{"compound": "yttrium gallium telluride Y10Ga3Te3", "space_group": "P-62m", "method": "r2SCAN meta-GGA", "average Y Bader charge [e]": 1.25, "average Ga Bader charge [e]": -2.32, "average Te Bader charge [e]": -1.84}
{"compound": "Ba-Sr-Pt compound Ba8SrPt4", "space_group": "C2/m", "method": "r2SCAN meta-GGA", "average Ba Bader charge [e]": 1.00, "average Sr Bader charge [e]": -0.79, "average Pt Bader charge [e]": -1.79}